Calculated properties

Formula, Space group, System, Theory, Result
CaYIrRh₃, R3m, -, HSE06, volume 17 Å³ per atom
W₂CrFe, Fm3̄m, keeping the Ta₂CrFe lattice, WC, largest spin moment on one atom 0.001 μB